First-principles data

With DFT (PBEsol), we obtain for Ti2GeSi3 in C2 (-3% (001) biaxial strain) a longest Ti bond length in the first coordination shell of 2.718 angstrom and a (001) out-of-plane strain of 0.924 %.